Relaxed structures from a DFT study of a Si vacancy near the interface of SiO2 on 4H-SiC(1-100)

They can include metastable forms and reference structures, such as a clean host or a free molecule. Learned potentials proposed many of the starting structures, and made any amorphous part.

A periodic cell (C160H8O138Si223, charge -3, net moment 1 μB), relaxed in HSE06:
529
Lattice="12.3112 10.0772 0 -12.3112 10.0772 0 -0.1149 0.7693 25.09" pbc="T T T"
Si -4.679 5.168 0.2
Si 4.533 5.281 0.189
C -4.539 7.073 0.206
C 7.772 7.07 0.212
C -7.697 7.195 0.165
C 4.615 7.194 0.165
H -9.271 10.028 0.185
H 3.042 10.028 0.18
Si -4.681 15.242 0.208
Si 4.534 15.358 0.19
Si 1.484 5.296 0.333
C 1.498 7.186 0.254
Si 1.485 15.372 0.335
C 1.497 17.262 0.254
Si -1.557 5.147 0.373
C -1.562 7.038 0.38
Si -1.556 15.221 0.377
C -1.561 17.114 0.383
Si 3.032 2.786 1.135
C -3.154 4.541 1.141
Si -9.247 7.763 1.148
Si -6.137 7.771 1.068
Si 3.064 7.764 1.149
Si 6.174 7.77 1.069
Si 3.033 12.861 1.136
C -3.154 14.618 1.144
C -6.233 14.654 1.061
C 6.082 14.655 1.058
Si -3.12 2.697 1.244
Si -0.011 2.65 1.177
C -0.005 4.536 1.187
C 3.04 4.679 1.194
Si -3.09 7.758 1.215
Si -0.025 7.761 1.203
Si 9.221 7.755 1.217
C -9.262 9.63 1.208
C -0.07 9.639 1.205
C 3.052 9.632 1.204
C -6.139 9.655 1.167
C -3.113 9.654 1.192
C 6.18 9.654 1.168
C 9.2 9.652 1.196
Si -0.009 12.724 1.176
Si -6.209 12.768 1.151
Si -3.12 12.772 1.244
Si 6.104 12.768 1.15
C -0.003 14.612 1.189
C 3.042 14.756 1.194
Si -0.025 17.837 1.202
C -0.07 19.715 1.21
C 1.535 2.087 2.038
Si -7.712 10.28 2.035
Si 4.602 10.28 2.03
C -7.756 12.179 2.009
C 1.537 12.164 2.037
C 4.559 12.18 2.006
C -1.562 2.08 2.082
Si -10.804 10.272 2.058
Si -4.643 10.267 2.1
Si -1.581 10.262 2.114
Si 1.507 10.27 2.058
Si 7.672 10.267 2.105
Si 10.73 10.264 2.114
C -4.675 12.163 2.073
C -1.562 12.158 2.079
C 7.64 12.163 2.075
Si -6.194 5.218 2.886
Si -3.126 5.214 2.931
Si 6.114 5.217 2.888
C -6.157 7.116 2.857
C 3.06 7.139 2.926
C 6.156 7.116 2.858
Si -3.126 15.287 2.933
C 3.059 17.215 2.926
Si -0.024 5.204 2.964
Si 3.049 5.254 2.962
C -3.098 7.109 2.956
C -0.02 7.102 2.952
Si -0.023 15.275 2.966
Si 3.051 15.327 2.963
C -3.098 17.184 2.959
C -0.02 17.177 2.953
Si -1.565 2.707 3.846
Si 1.518 2.71 3.826
C -4.663 4.593 3.805
C -1.579 4.592 3.821
C 1.516 4.597 3.847
C 4.589 4.6 3.808
Si -4.642 7.737 3.824
Si 7.667 7.734 3.824
Si -7.701 7.752 3.793
Si 1.518 7.751 3.844
Si 4.609 7.754 3.796
C -10.807 9.634 3.827
C -7.713 9.64 3.807
C -4.645 9.624 3.839
C 1.506 9.637 3.822
C 4.608 9.642 3.794
Si -7.736 12.787 3.807
Si -4.655 12.781 3.838
Si -1.564 12.776 3.848
Si 1.517 12.779 3.829
Si 4.575 12.785 3.806
Si 7.655 12.784 3.839
C -4.665 14.671 3.805
C -1.579 14.667 3.822
C 1.518 14.673 3.847
C 4.593 14.678 3.807
Si 1.518 17.822 3.837
Si -1.559 7.736 3.856
C -1.571 9.622 3.855
C 7.675 9.623 3.852
C 10.742 9.619 3.861
Si -1.559 17.807 3.85
Si -0.027 0.185 4.731
C -0.025 2.082 4.711
Si -9.259 10.261 4.705
Si -6.182 10.262 4.715
Si -3.109 10.255 4.739
Si -0.026 10.257 4.746
Si 3.059 10.257 4.702
Si 6.127 10.262 4.716
Si 9.207 10.259 4.741
C -9.263 12.155 4.698
C -6.197 12.157 4.689
C -3.111 12.157 4.711
C -0.025 12.158 4.709
C 3.052 12.157 4.694
C 6.117 12.157 4.69
C 9.204 12.155 4.716
Si -4.648 5.229 5.595
Si -1.572 5.233 5.608
Si 1.506 5.235 5.628
Si 4.588 5.23 5.592
C -7.71 7.123 5.571
C -4.642 7.117 5.588
C -1.563 7.117 5.614
C 1.514 7.122 5.612
C 4.601 7.123 5.571
C 7.669 7.117 5.591
Si -4.652 15.302 5.595
Si -1.572 15.296 5.608
Si 1.508 15.297 5.628
Si 4.592 15.303 5.591
C -1.563 17.19 5.613
C 1.514 17.195 5.61
C 3.061 9.635 6.444
Si -0.034 2.715 6.488
C -3.105 4.59 6.478
C -0.042 4.598 6.498
C 3.053 4.591 6.49
Si -6.173 7.746 6.478
Si 6.131 7.746 6.479
Si -3.1 7.755 6.507
Si -0.029 7.759 6.528
Si 3.057 7.753 6.5
C -9.265 9.63 6.475
C -6.182 9.632 6.477
C -3.108 9.637 6.473
C -0.029 9.633 6.495
C 6.136 9.632 6.478
C 9.217 9.631 6.502
Si -9.268 12.784 6.473
Si -6.183 12.779 6.464
Si -3.096 12.773 6.497
Si -0.034 12.768 6.497
Si 3.039 12.772 6.477
Si 6.122 12.779 6.465
Si 9.21 12.785 6.494
C -6.192 14.667 6.462
C -3.109 14.671 6.478
C -0.041 14.669 6.496
C 3.058 14.671 6.491
C 6.123 14.667 6.463
Si -3.104 17.819 6.494
Si -0.029 17.815 6.509
Si 3.062 17.817 6.486
C -0.029 19.705 6.496
C -7.724 12.153 7.32
C -4.649 12.155 7.347
C 1.503 12.152 7.344
C 4.591 12.152 7.322
C 7.666 12.156 7.348
C -1.56 2.087 7.39
C 1.497 2.078 7.35
Si -1.56 10.246 7.448
Si 1.511 10.239 7.42
Si 4.58 10.25 7.362
Si -10.804 10.262 7.374
Si -7.72 10.258 7.354
Si -4.629 10.255 7.379
Si 7.672 10.263 7.372
Si 10.752 10.267 7.396
C -1.566 12.163 7.383
C -6.167 7.116 8.239
C 6.144 7.116 8.242
Si -6.193 15.304 8.235
Si 6.125 15.304 8.235
Si -3.102 5.24 8.262
Si 3.053 5.233 8.281
Si -0.051 5.255 8.288
C -3.103 7.107 8.264
C -0.039 7.129 8.291
C 3.065 7.1 8.268
Si -3.105 15.303 8.263
Si -0.051 15.288 8.288
Si 3.055 15.296 8.283
C -3.103 17.199 8.262
C -0.038 17.19 8.285
C 3.063 17.194 8.264
Si 1.484 2.708 9.119
C -4.654 4.592 9.09
C 1.488 4.59 9.141
Si -7.686 7.732 9.136
Si 4.609 7.743 9.138
Si -4.624 7.762 9.145
Si 7.672 7.75 9.145
C -10.814 9.624 9.147
C -7.73 9.615 9.114
C -4.661 9.64 9.146
C -1.667 9.621 9.107
C 1.618 9.607 9.075
C 4.627 9.62 9.124
C 7.696 9.635 9.138
Si 1.493 12.735 9.122
Si -7.719 12.783 9.075
Si -4.644 12.776 9.121
Si 4.589 12.774 9.08
Si 7.663 12.787 9.119
C -4.661 14.671 9.087
C 1.498 14.665 9.138
Si 1.513 17.813 9.148
Si -1.559 2.725 9.18
C -1.585 4.608 9.205
C 4.606 4.589 9.161
Si -1.571 7.833 9.194
Si 1.499 7.823 9.167
C 10.76 9.633 9.168
Si -1.569 12.757 9.18
C -1.595 14.685 9.201
C 4.612 14.67 9.159
Si -1.582 17.819 9.179
C -9.264 12.121 9.897
C -6.21 12.146 9.946
C 3.064 12.12 9.904
C 6.115 12.147 9.949
Si -9.257 10.226 9.996
Si 3.017 10.204 9.984
Si -6.188 10.26 9.981
Si -3.047 10.259 10.027
Si 6.134 10.261 9.98
Si 9.222 10.275 10.036
C -3.129 12.158 10.014
C 9.199 12.157 10.009
C -0.015 2.089 10.089
C -0.019 12.404 10.108
Si -0.024 20.345 10.072
Si -4.659 5.245 10.833
Si -4.665 15.309 10.833
Si 1.473 5.263 10.905
C -7.645 7.112 10.919
C -4.63 7.139 10.93
C 1.503 7.14 10.942
C 4.659 7.115 10.926
C 7.678 7.135 10.927
Si 1.476 15.299 10.91
C 1.516 17.199 10.924
Si 4.641 5.227 10.969
Si -1.592 5.289 11.01
C -1.598 7.168 10.994
Si -1.595 15.322 11.012
Si 4.645 15.294 10.97
C -1.603 17.225 10.984
Si -9.281 12.781 11.589
Si 3.022 12.76 11.596
C 3.028 4.585 11.725
C -6.182 9.68 11.749
C 6.144 9.682 11.747
Si 6.061 12.75 11.699
Si -6.244 12.752 11.693
C 3.034 14.663 11.733
C -3.189 4.568 11.769
Si 3.086 7.713 11.767
Si -6.13 7.808 11.818
Si 6.165 7.811 11.813
C -9.24 9.565 11.778
C 3.069 9.572 11.79
C -3.093 9.709 11.839
C 9.223 9.696 11.827
Si -3.097 12.753 11.78
Si 9.209 12.77 11.776
C -6.109 14.627 11.841
C -3.198 14.64 11.772
C 6.208 14.626 11.84
Si -0.033 17.834 11.796
Si 3.111 17.768 11.758
Si -0.014 2.749 11.896
C -0.047 4.625 11.899
Si -3.119 7.845 11.861
Si -0.043 7.835 11.858
Si -0.02 12.807 11.931
C -0.048 14.736 11.937
Si -3.14 17.896 11.857
C -0.021 19.7 11.871
C -0.022 9.575 12.198
C 1.612 2.044 12.632
Si -7.72 10.279 12.629
Si -4.653 10.332 12.648
Si 4.576 10.273 12.63
C 1.613 12.136 12.65
C -7.802 12.169 12.568
C -4.716 12.201 12.621
C 4.514 12.171 12.582
C 7.605 12.201 12.62
C -1.575 2.084 12.693
Si -10.741 10.22 12.664
Si 1.539 10.218 12.714
Si 7.644 10.336 12.65
C -1.589 12.181 12.72
Si -1.526 10.294 12.828
Si 10.761 10.294 12.774
O -3.617 4.942 13.126
O -3.624 15.023 13.128
O 3.277 6.917 13.222
O 3.282 17.002 13.214
O -0.128 7.016 13.311
O -0.082 17.195 13.307
Si 2.976 5.333 13.425
O 6.388 7.508 13.447
Si 2.984 15.409 13.43
O -5.932 7.502 13.451
O -3.348 7.572 13.498
Si -5.163 14.522 13.494
Si 7.154 14.523 13.491
O -3.336 17.648 13.493
Si 0.072 5.454 13.588
Si 0.083 15.596 13.603
H -1.636 2.483 13.714
H -1.671 12.594 13.733
O 2.118 2.507 13.919
O 2.116 12.668 13.918
O -5.01 12.915 13.863
O 7.32 12.914 13.861
H -7.7 9.835 14.037
H 4.686 9.835 14.035
Si -8.556 12.856 14.092
Si 3.752 12.863 14.102
O 1.558 5.208 14.176
O -10.586 9.718 14.203
O -4.746 9.734 14.171
O 7.621 9.732 14.172
O 1.564 15.358 14.191
O 3.991 4.399 14.306
Si -4.655 8.114 14.31
Si 7.657 8.107 14.307
O 1.975 9.873 14.283
O 4 14.491 14.319
O 10.831 9.847 14.361
O -1.706 9.989 14.478
O -0.915 4.988 14.793
O -5.674 5.113 14.838
O -5.679 15.2 14.839
O -0.912 15.191 14.818
O -8.131 12.167 15.47
O 4.171 12.171 15.482
Si 1.79 9.079 15.65
Si 1.768 19.082 15.641
O 2.8 17.825 15.739
O 2.771 7.77 15.768
O 0.237 8.643 15.846
O -4.637 7.839 15.914
O 7.657 7.833 15.909
Si -1.163 9.471 15.893
Si -1.118 19.491 15.878
O 0.246 18.61 15.954
Si -0.982 4.65 16.36
O -1.267 13.168 16.45
Si -0.966 14.755 16.365
Si 6.106 15.234 16.352
Si -6.216 15.252 16.351
O -1.313 3.07 16.493
O -7.225 6.416 16.455
O 5.066 6.426 16.452
O -2.345 18.748 16.594
O -2.309 8.641 16.669
O -10.017 10.1 16.732
Si -8.314 7.533 16.817
Si 3.978 7.547 16.824
O 11.513 10.675 16.823
O 2.264 10.085 16.854
O -0.828 10.679 16.916
Si -8.118 12.924 16.893
Si 4.192 12.919 16.906
O -6.839 13.879 16.941
O 5.477 13.87 16.948
O 2.946 3.85 17.109
O -2.188 5.433 17.081
O -7.676 9.03 17.081
O 4.633 9.037 17.1
O 2.954 13.937 17.126
O -2.189 15.5 17.101
O 0.433 4.904 17.15
O -4.889 5.25 17.238
Si -3.786 8.344 17.229
Si 8.511 8.351 17.216
O 0.446 15.006 17.16
O -4.902 15.351 17.243
Si -0.615 2.015 17.489
Si -0.616 12.122 17.496
O 0.934 2.408 17.726
Si -8.709 10.157 17.693
Si 3.609 10.158 17.747
O 0.935 12.503 17.745
Si 1.523 3.913 17.843
O -8.12 11.653 17.908
O 4.199 11.659 17.932
Si 1.53 14.003 17.854
Si -3.52 5.522 17.989
O -4.52 9.626 17.972
O 7.797 9.636 17.964
Si -3.528 15.604 17.995
O 3.269 7.124 18.228
O 3.269 17.196 18.212
O -3.653 7.123 18.332
O -3.638 17.215 18.318
O -1.264 2.125 18.957
O -1.282 12.3 18.954
O -3.438 4.358 19.14
O -9.108 9.612 19.171
O 3.271 9.613 19.241
O -3.463 14.45 19.154
O 1.797 4.318 19.383
O 1.801 14.413 19.394
Si -8.968 8.037 19.543
Si -4.294 10.204 19.499
Si 8.016 10.203 19.499
Si 3.361 8.025 19.568
O -2.724 9.81 19.649
O 9.585 9.801 19.652
O -4.432 11.867 19.787
O 7.882 11.865 19.785
O -7.496 7.79 20.149
O 4.828 7.735 20.17
Si -3.773 13.334 20.319
Si 8.547 13.334 20.311
O -0.598 8.196 20.368
O -0.606 18.267 20.364
O 2.096 7.639 20.47
O -5.301 9.323 20.476
O 7.004 9.317 20.465
O 2.089 17.722 20.456
Si -1.038 2.175 20.554
Si -1.044 12.28 20.55
Si -1.632 9.402 20.761
Si -1.641 19.466 20.77
Si 1.202 4.354 20.882
Si 1.204 14.438 20.891
O 0.18 3.11 21.041
O -0.783 10.758 21.049
O -2.42 2.807 21.098
O 0.406 5.764 21.053
Si 0.629 7.372 21.077
Si -6.207 8.079 21.073
Si 6.112 8.07 21.081
O 11.52 10.738 21.084
O -2.429 12.891 21.113
O 0.177 13.201 21.056
O 0.407 15.847 21.065
Si 0.627 17.452 21.075
O -5.389 6.686 21.253
O 6.948 6.691 21.267
O -4.547 14.265 21.442
O 7.776 14.273 21.428
O 2.429 4.159 21.956
O -2.615 8.982 21.963
O 9.681 8.961 21.963
O 2.435 14.24 21.959
Si -4.515 5.658 22.168
Si -4.51 15.725 22.182
O -3.077 6.439 22.347
O -3.066 16.495 22.368
O -6.832 8.355 22.53
O 5.488 8.363 22.534
O 0.643 7.906 22.587
O 0.641 17.996 22.581
Si -2.931 7.895 23.082
O -9.371 8.987 23.141
O 2.942 8.987 23.141
Si -2.931 17.958 23.09
Si 2.739 4.519 23.508
Si 2.743 14.597 23.51
Si -7.833 8.938 23.633
Si 4.48 8.94 23.634
O -4.988 5.474 23.719
Si 1.413 8.8 23.669
O -11.543 10.31 23.707
O 0.764 10.306 23.699
O -7.333 10.499 23.747
O -4.993 15.547 23.729
Si 1.413 18.879 23.671
O 4.09 5.426 23.765
O 4.98 10.501 23.752
O 4.093 15.505 23.766
O 1.457 5.429 23.921
O -4.305 8.237 23.919
O 8.007 8.229 23.925
O 10.498 10.947 23.915
O -4.658 10.983 23.878
O -1.815 10.952 23.911
O 7.658 10.978 23.877
O 1.46 15.509 23.922
H -1.622 5.506 24.05
O -1.66 8.112 24.064
H -1.62 15.58 24.055
O -1.658 18.188 24.067
Si -0.327 1.039 24.592
O 2.857 3.27 24.574
Si -0.327 11.116 24.588
Si -6.133 11.198 24.573
Si 6.184 11.196 24.574
Si -3.236 11.287 24.625
Si 9.076 11.284 24.628
O 2.861 13.348 24.575
O -0.092 2.655 24.785
O -0.09 12.733 24.781
O -6.349 12.804 24.759
O 5.972 12.804 24.758
O -3.227 12.907 24.829
O 9.088 12.904 24.831
